Simulation summary

Task: estimate the r²SCAN+rVV10 result for triclinic CeAgBr6 (P-1).
Answer: distance to the convex hull 56 meV per atom, atomization energy per atom 3.21 eV per atom and crystallographic density D_x 4.63 g/cm3

Q: What does r2SCAN give for cubic Ca4MgAg (F-43m)?
A: The C11 is 42.9 GPa, the C12 is 17.9 GPa and the C44 is 10.9 GPa.

Q: What does r2SCAN give for YScSb (P4/nmm)?
A: The on-site magnetic moment m_Sc is 0.30 μ_B.

Task: estimate the r2SCAN result for tetragonal MgZrTi2 (P4mm).
Answer: Zr quadrupolar coupling constant C_Q (absolute value) 28.5 MHz and highest zero-field quadrupole resonance frequency of the Zr nuclei 8.54 MHz